Simulation summary

With HSE06+D3(BJ), we obtain for ordered In0.5Al0.125Ga0.375S0.5Se0.5 in Pm, no. 6 (remark: doubtful: it includes the strain energy of another functional's geometry) an alloy formation enthalpy from the Pm parent compounds InGaSSe and InAlSSe of -4.516 meV atom⁻¹.